First-principles data

| Crystal | Symmetry | Case | Functional | Remark | Principal ²⁹Si hyperfine value (smallest in size) [MHz] | Principal ²⁹Si hyperfine value (middle in size) [MHz] | Principal ²⁹Si hyperfine value (largest in size) [MHz] |
|---|---|---|---|---|---|---|---|
| diamond cubic Si | Fd-3m | Pt on Si's site next to interstitial H, charge 0, spin 1/2, about Cs symmetry, nucleus: Si with 4 Si at 2.35 to 2.36 Å, 3.95 Å from the atom with the most spin, mean of 2 alike | hybrid DFT (HSE06) | the isotropic part lacks core polarization | -12.8 | -12.9 | -21.9 |